Task: estimate the HSE06-D3(BJ)//r2SCAN+rVV10 result for the reaction O-H* + RuO4 → O-RuO3(OH)* on methyl-terminated amorphous SiO2 with residual OH (2.8 Si-CH3 and 1.4 OH per nm²), a model of SiOCH (simulation cell cross-section 1.45 nm²) (remark: r2SCAN+rVV10 missed its lab check on barriers; one patch of a glass that a learned potential made; the slab may have a lower form).
Answer: energy of the transition state with respect to the separated reactants 0.84 eV